Calculated properties

| Compound | Space group | System | Theory | Remark | Result |
|---|---|---|---|---|---|
| Cd₃BeTe₄ | P3m1 | - | SevenNet-0 (machine-learned potential) | - | E_form -0.40 eV per atom |
| ZnHg₂SeTe₂ | Imm2 | - | Stillinger-Weber (force field) | - | VRH shear modulus G 17.23 GPa; polycrystalline Young's modulus (Hill) 46.26 GPa; isotropic Poisson ratio (VRH) 0.342; longitudinal wave velocity of the polycrystalline aggregate 3.109 km/s; transverse wave speed c_T in a polycrystalline solid 1.523 km/s; Debye temperature Θ_D from the average sound velocity 164.2 K |
| Al₃ZnTi₃Si₂ | P6̄2m | - | DFT-r2SCAN | - | mean atomic volume 15.0 Å³ per atom |
| AlGa₂As₃ | P3m1 | (0001) in-plane biaxial strain of +3.6%, no out-of-plane cell relaxation | PET-OMat-S (machine-learned potential) | - | energy difference ΔE with respect to the unstrained lattice 27.79 meV atom⁻¹; average in-plane stress (tensile positive) 4.785 GPa |
| C₂H₃AgClN | P2₁/m | at p = 6 GPa | PBEsol+D3 | - | mean atomic volume 10.2 Å³ per atom |
| ZnSiSb₂ | I4̄2d | - | DFT-HSE06 | - | m_h* (harmonic average over directions) 0.147 m_0 |
| Cd₂ZnPd₃Mg₃Ba₃ | Cm | - | AM05 | doubtful: it includes the strain energy of another functional's geometry | energy relative to the composition-weighted average of BaMgPdZn and BaMgPdCd in their R3m forms 1.348 meV atom⁻¹ |
| ZnPb₂SSe₂ | P3̄m1 | - | DFT-r2SCAN | - | mean atomic volume 24.7 Å³ per atom |
| Cu₂MgSiTe₃Se | Cm | - | DFT-r2SCAN | - | wavenumber of the lowest-lying optical phonon at the Brillouin zone centre (negative if imaginary) 52.80 cm⁻¹ |
| SnPb₂CaTe₄ | P4/mmm | - | MACE-MPA-0 (machine-learned potential) | without LO-TO splitting | ω_max(Γ) 140 cm⁻¹ |
| GaAl₂ScN₄ | Pmm2 | - | r2SCAN+D3(BJ) | - | computed band gap E_g 3.11 eV |
| AlY₃As₄ | R3m | - | DFT-r2SCAN | - | E_form -1.03 eV per atom |
| Nb2TaMo3 | P4mm | - | HSEsol | - | mean atomic volume 16.2 Å³ per atom |
| In2Al5As4Sb3 | R3m | - | r2SCAN+D4 | doubtful: it includes the strain energy of another functional's geometry | E_form -0.36 eV per atom |
| hexagonal close-packed elemental magnesium | - | - | DFT-PBEsol | - | in-plane ρλ product 9.557 10⁻¹⁶ Ω m²; c-axis resistivity scaling figure of merit (ρ_0λ) 9.204 10⁻¹⁶ Ω m² |
| W₃FeV₄ | Im3̄m | shear strain of +1.8% between the [110] and [001] directions | TASK | - | density of electronic states g(E) within roughly 0.2 eV on either side of the Fermi level 0.442 states/eV per atom |
| PdPtAgTa | I4̄m2 | - | DFT-HSE06 | - | computed band gap E_g 0.00 eV |
| chalcopyrite copper aluminium ditelluride | - | - | optB88-vdW | - | E_form -0.32 eV per atom |
| BiCaAsO₆ | P312 | (112̄0)-plane biaxial strain: +1% | DFT-PBEsol | - | mean atomic volume 13.3 Å³ per atom |
| TlNa₂KBrCl₃ | Pm | (001)-plane biaxial strain: -1.5% | DFT-r2SCAN | - | mean atomic volume 27.5 Å³ per atom |
| TlCu₄Ca | F4̄3m | - | DFT-HSE06 | - | mean atomic volume 16.4 Å³ per atom |
| CH₂As₄ | Pm | - | rVV10 | - | E_form 0.33 eV per atom |
| CdLiKSe₂ | P3m1 | - | DFT-PBEsol | - | Debye temperature Θ_D from the average sound velocity 229.6 K |
| CuPdEu₂P₂ | P6̄m2 | - | DFT-HSE06 | - | computed band gap E_g 0.00 eV |